DFT results

An As atom (bonded to 1 O at 2.00 Å, 1 Ga at 2.51 Å and 1 In at 2.70 Å; bonded to the added O; 1.1 Å into the In0.5Ga0.5As from the interface) at an As dangling bond (backed by one Al, one Ga and one In) with added OH (charge 0; 0.6 Å into the In0.5Ga0.5As from the interface) in a stack of As-terminated In0.5Ga0.5As(001)/Al2O3 heterostructure was studied in HSE06 ΔSCF (remark: atoms' shifts narrowly missed their lab check; one small model of the interface; the alloy is an ordered stand-in), where its change in the same atom's As 3d binding energy on introducing the defect equals 0.39 eV.